Calculated properties

LDA predicts that Zr4NiPtGe2Si2 (Cm, No. 8) has a density of states within about 0.4 eV of the Fermi energy of 0.505 states/eV per atom.